Formula; Symmetry; Theory; Remark; Formation energy referenced to the Pmn21 phases of InGa2N3 and InAl2N3 [meV per atom]
GaAlInN3; Pmn21, No. 31; SCAN+rVV10; doubtful: it includes the strain energy of another functional's geometry; -8.629